AlBHO9P2Rb (P21/c, no. 14); r²SCAN; elastic modulus c44 31.0 GPa; elastic modulus c55 38.6 GPa; elastic modulus c66 60.6 GPa; elastic modulus c15 14.7 GPa; elastic modulus c25 18.7 GPa; elastic modulus c35 9.1 GPa
double perovskite CoMnO6Y2; r2SCAN+U; elastic modulus c46 0.5 GPa
PdRu2Sc4Sn (R-3m, no. 166); r²SCAN; elastic modulus c11 188 GPa; elastic modulus c12 105 GPa; elastic modulus c13 90.2 GPa; elastic modulus c33 197 GPa; elastic modulus c44 40.2 GPa; elastic modulus c14 -14.5 GPa
C16H8O8Th (C2/c, no. 15); r2SCAN+rVV10; elastic modulus c46 -7.4 GPa
Ca3Ru2Zn9 (Immm, no. 71); r²SCAN; elastic modulus c11 136 GPa; elastic modulus c12 45.8 GPa; elastic modulus c13 55.0 GPa; elastic modulus c22 106 GPa; elastic modulus c23 38.7 GPa; elastic modulus c33 85.8 GPa
CMnSr (P4/nmm, no. 129); r2SCAN+rVV10; elastic modulus c11 181 GPa; elastic modulus c12 50.5 GPa; elastic modulus c13 20.2 GPa; elastic modulus c33 106 GPa; elastic modulus c44 11.6 GPa; elastic modulus c66 88.0 GPa
Ca4SSe3 (P2/c, no. 13); r2SCAN+rVV10; elastic modulus c44 46.1 GPa; elastic modulus c55 46.2 GPa; elastic modulus c66 38.7 GPa; elastic modulus c15 -10.7 GPa; elastic modulus c25 10.6 GPa; elastic modulus c35 0.0 GPa
C6Hf5Zr (C2/m, no. 12); r²SCAN; elastic modulus c11 494 GPa; elastic modulus c12 115 GPa; elastic modulus c13 119 GPa; elastic modulus c22 494 GPa; elastic modulus c23 120 GPa; elastic modulus c33 489 GPa